| compound | space group | method | V/N [Å³/atom] |
|---|---|---|---|
| LaHBrCl | R3m | r²SCAN+rVV10 | 24.0 |
| tetragonal YSc2Ru3 | P4/mmm | r2SCAN | 17.3 |
| tetragonal Ca2Ni4Ge3Si | P-4m2 | r2SCAN | 15.8 |
| orthorhombic BiIrS | Pca21 | r2SCAN | 19.8 |